DFT results

compound; space group; method; remark; result
Ni2(SeO3)F2; #62; r2SCAN+U; -; electron effective mass 1.90 m₀
Hf3AlN; #63; r2SCAN; -; "unscreened intraband plasma energy 3.96 eV; minimum unscreened plasma energy over polarizations 1.87 eV; solar absorptance of an opaque sample 48 %; visible light transmission (VLT) through a 10 nm film 26 %; ⟨ε_2^inter⟩ (800–2500 nm) 20"
CsAuCl2; #166; r2SCAN+rVV10; -; V/N 47.2 Å^3/atom
MgHf3Ru2; #123; r2SCAN; -; "Ru NQCC (absolute value) 30.9 MHz; position of the highest-frequency peak in the ruthenium NQR spectrum 9.26 MHz"
Ag2TaF8; #12; r2SCAN+rVV10; -; N(E_F) including spin-orbit coupling 0.11 per eV per atom
ZrFe5; #191; r2SCAN; -; "real permittivity ε′ at 633 nm -3.5; imaginary part of the relative permittivity at 633 nm 24"
CuAu-ordered Ga0.5Al0.5As; #115; r2SCAN; -; "mean atoms-in-molecules (AIM) basin volume for Ga 16.6 Å3; mean atoms-in-molecules (AIM) basin volume for Al 7.4 Å3; mean atoms-in-molecules (AIM) basin volume for As 33.7 Å3"
C18H14N4S3; #15; r2SCAN + spin-orbit coupling; -; "magnitude of the valence-band spin splitting 0.00 meV; spin-splitting parameter α of the valence band 0.00 eV Å; spin splitting of the conduction band 0.00 meV; CB spin-splitting coefficient α 0.00 eV Å"
HgC2NH8Br3; #11; HSE06; -; "theoretical E_g (direct) 3.89 eV; theoretical SOC-corrected band gap 3.77 eV; theoretical smallest same-k valence-to-conduction gap with SOC 3.80 eV"
C16H13ClFN3O2S; #2; r2SCAN+rVV10; -; "F 2p electron count per atom (filled states) 5.3; occupied F 2p band center relative to the valence band maximum -6.12 eV"
Ba3BN3; P4/mmm; r2SCAN; elastically unstable; "elastic stiffness constant C11 97.9 GPa; elastic stiffness constant C12 34.4 GPa; elastic stiffness constant C13 40.5 GPa; elastic stiffness constant C33 134 GPa; elastic stiffness constant C44 -3.7 GPa; elastic stiffness constant C66 36.4 GPa"
Ni2Pt; Pnma; r2SCAN; -; "plasma frequency 5.44 eV; v_F,rms 4.56 ×10⁵ m/s; interconnect figure of merit ρλ 9.26 ×10⁻¹⁶ Ω m²; lowest plasma frequency ω_p 4.63 eV; maximum Drude plasma frequency 6.67 eV; resistivity–mean free path product along the best axis 6.10 ×10⁻¹⁶ Ω m²"